1. non-crystalline Ga2O3, Ga atom (neighbours O at 1.86, 1.89, 1.93, 1.96 and 2.00 Å; nearest metal Ga at 2.86 Å; 3.91 Å from the defect) at interstitial H (charge +1; as a hydroxyl; nearest metals Ga at 2.2 Å, Ga at 2.3 Å, Ga at 2.6 Å, Ga at 2.9 Å and Ga at 2.9 Å): HSE06 ΔSCF on r²SCAN geometries (remark: not checked against measurements; a learned potential made the glass; includes a lasting rearrangement of the glass; without the cell's charged background, about 0.2 eV higher per unit of positive charge) Ga 2p XPS binding energy shift vs. the mean over Ga atoms in the defect-free film -0.17 eV
2. InGaZnO4 quenched into the amorphous state at 270 K ps⁻¹, Ga atom (with a share of the trapped electrons; neighbours O at 1.89, 1.89 and 1.95 Å; nearest metal Zn at 2.53 Å; 1.45 Å from the defect) at an O vacancy (charge 0; the missing O was bonded to 1 In, 1 Ga and 2 Zn; nearest metals Ga at 1.5 Å, Zn at 1.8 Å, In at 2.3 Å, Zn at 2.6 Å and Ga at 3.4 Å): HSE06 ΔSCF on r²SCAN geometries (remark: not checked against measurements; a learned potential made the glass; the structure isn't a minimum in HSE06; includes a lasting rearrangement of the glass) Ga 2p XPS binding energy shift vs. the mean over Ga atoms in the defect-free film -1.00 eV
3. amorphous In-Ga-Zn-O (In:Ga:Zn = 1:3:2), Ga atom (neighbours O at 1.81, 1.82 and 1.84 Å; H at 1.72 Å; nearest metal Zn at 2.94 Å; 1.72 Å from the defect) at an O vacancy holding one H (charge +1; as H on metal; the missing O was bonded to 1 In and 2 Ga; nearest metals Ga at 1.9 Å, Ga at 1.9 Å, In at 2.7 Å, Zn at 3.4 Å and In at 3.5 Å): LAK ΔSCF on r²SCAN geometries (remark: not checked against measurements; a learned potential made the glass; without the cell's charged background, about 0.2 eV higher per unit of positive charge) Ga 2p XPS binding energy shift vs. the mean over Ga atoms in the defect-free film 0.49 eV